Computed values

When a C atom (in C5MoO5; bonded to O and Mo, and to 3 W of the surface; one of 2 alike) of reacted Mo(CO)6 (split into C5MoO5 (on W) and CO (on W)) on pristine W(110) (coverage = 0.88/nm2) is calculated with r²SCAN ΔSCF on r²SCAN+rVV10 geometries (remark: its lab check passed, but had no case like this; other products may be lower), the BE(C 1s) relative to the Fermi edge with single-line experimental calibration is 284.37 eV.
We ran RPBE on Ni replacing Al at the coincidence heterointerface of NiAl(110) and the Si-terminated (111) face of 3C-SiC (antisite areal density 1/1.16 nm⁻², 10:14 coincidence-site supercell, twisted by 10.9°, with 1.4% and -0.6% strain on SiC) (remark: the same calculation in r2SCAN missed its lab check; an idealized interface, with no sites tried inside the SiC) and found that its ΔW_sep per antisite (Rice–Wang), antisite on the NiAl fracture surface, negative if embrittling is 0.33 eV.
We ran CCSD(T)//ωB97X-D3(BJ) on the gas-phase dissociative ionization e⁻ + SF2Br → SF2 + Br⁺ + 2 e⁻ (remark: not checked against measurements) and found that its thermodynamic energy threshold E_thr at 0 K is 12.08 eV.
We ran r²SCAN ΔSCF on r²SCAN+rVV10 geometries on a surface N atom (bonded to 2 Si, and to Al of the adsorbate; 0.4 Å below the adsorbate-free surface's top heavy atom; one of 3 alike) beside reacted AlMe2Cl (split into Al (on N), 2 × CH3 (on Si) and Cl (on Si)) on beta-Si3N4 (0001) (clean surface) (coverage = 0.67/nm2) (remark: its lab check passed, but had no case like this; the surface is metastable, as it has a lower form; other products may be lower) and found that its N 1s core ionization energy (relative to the vacuum level of the surface with no adsorbate, calibrated using one experimental peak) is 402.52 eV, its XPS chemical shift of N 1s from the substrate component is -0.12 eV, its initial-state term of ΔEB(N 1s) relative to the substrate line is -0.06 eV and its N 1s core-level shift from the substrate line (final-state part only) is -0.06 eV.
When the C_O-N_O complex in monoclinic HfO2 [P21/c] (charge 0, spin 1/2, on the O site with 4 Hf at a mean 2.20 Å and the O site with 3 Hf at a mean 2.08 Å, about C1 symmetry, nucleus: Hf with 5 O at 2.02 to 2.40 Å, 1 N at 2.09 Å and 1 C at 2.17 Å, 2.17 Å from the atom with the most spin) is calculated with r²SCAN on HSE06 geometries (remark: this charge is never the stable one; the isotropic part lacks core polarization), the isotropic hyperfine coupling constant of ¹⁷⁷Hf is -14.8 MHz and the axial hyperfine constant b of hafnium-177 with A∥ = a + 2b is 0.32 MHz.
We ran DFT (r2SCAN) on an O atom (bonded to 1 In, 1 Ga and 1 Zn; 3.28 Å from the defect) at an O vacancy holding one H (charge -1; as H on metal; the missing O was bonded to 1 In, 1 Ga and 2 Zn; nearest metals Zn at 1.6 Å, Zn at 1.9 Å, Ga at 2.2 Å, In at 2.6 Å and Ga at 3.0 Å) in a-InGaZnO4 obtained at a quenching rate of 3 K ps⁻¹ (remark: such values missed their lab check; a learned potential made the glass; metals trap two of the electrons, and in HSE06 such forms are almost never as stable as charge +1) and found that its ¹⁷O NMR quadrupolar coupling parameter C_Q is 3.50 MHz and its quadrupolar asymmetry parameter ηQ is 0.00.
We ran r²SCAN+rVV10 on ZrCp(NMe2)3 adsorbed on fluorinated α-Al2O3(0001), with 15.3 bridging F per nm² (intact molecule, surface coverage 0.73 nm^-2) and found that its minimum nonbonded H(ads)···F(surf) distance is 2.44 angstrom, its largest change in Zr–C bond distance upon adsorption is -0.049 angstrom, its largest change in Zr–N bond distance upon adsorption is 0.012 angstrom and its largest change in C–N bond distance upon adsorption is 0.011 angstrom.
When HfCl4 adsorbed on a full inhibitor layer of 1-octanethiol (bound by OctSH → C8H17S* + ½ H2; 6.1 per nm²) on bare Cu(111) surface (10 Pa gas pressure, 1.48 nm² cell) is calculated with transition-state theory on rev-vdW-DF2//r²SCAN+rVV10 (remark: not checked against measurements; with estimated vibrations), the log10 of the fractional coverage of physisorbed or chemisorbed intact molecules in equilibrium with the gas at 250 °C, not counting reactions is -10.7.
We ran r²SCAN+rVV10 on a C atom (bonded to 2 H, N and C) of gaseous ethyldimethylamine (NEtMe2) (free gas-phase molecule) and found that its minimum bond distance r_min(C–H) is 1.09 angstrom, its maximum bond distance r_max(C–H) is 1.11 angstrom, its carbon–nitrogen bond length is 1.46 angstrom and its C–C bond length is 1.52 angstrom.
When the Si(NH2)3-NHSi(NH2)3 + H3O⁺ acid hydrolysis reaction in water (Si–N cleavage, silicon nitride cluster model) (3 additional explicit water molecules, 1 M etchant, associative mechanism) is calculated with ωB97M-V/SMD//B3LYP-D4 (remark: this method missed its lab check; the change with temperature is unreliable; probably overstates the barrier, as another protonated group would leave first; another path, with a much lower barrier, may be taken instead; ωB97M-V's Si-N barriers are far below those from measured etch rates), the maximum Gibbs energy rise from the reactants or any minimum to a later transition state at 80 °C is 59.5 kJ/mol, the log10 of the Eyring rate constant per bond (s⁻¹) at 80 °C and 1 M etchant is 4.1, the maximum Gibbs energy rise from the reactants or any minimum to a later transition state at 160 °C is 59.0 kJ/mol and the log10 of the Eyring rate constant per bond (s⁻¹) at 160 °C and 1 M etchant is 5.8.
We ran r²SCAN+rVV10 on MoO2Cl2 adsorbed on a full inhibitor layer of hexamethyldisilazane (bound by SiMe3(NHSiMe3) → Si2C6H18N* + ½ H2; 1.7 per nm²), less one molecule per cell, on bare (100) face of TiN (simulation cell cross-section 1.78 nm²) (remark: not checked against measurements; its electronic state is in doubt) and found that its adsorption energy of the intact molecule, negative when bound is -5.02 eV.
When surface-bound AlCl on the (0001) facet of cobalt (cell cross-section 0.85 nm^2) is calculated with rev-vdW-DF2 (remark: not checked against measurements), the integral adsorption energy per adsorbate at 1.2 nm⁻² (negative if bound) is -2.66 eV, the integral adsorption energy per adsorbate at 5.9 nm⁻² (negative if bound) is -2.81 eV, the integral adsorption energy per adsorbate at 7.1 nm⁻² (negative if bound) is -2.83 eV, the integral adsorption energy per adsorbate at 8.2 nm⁻² (negative if bound) is -2.83 eV, the integral adsorption energy per adsorbate at 9.4 nm⁻² (negative if bound) is -2.83 eV and the integral adsorption energy per adsorbate at 10.6 nm⁻² (negative if bound) is -2.64 eV.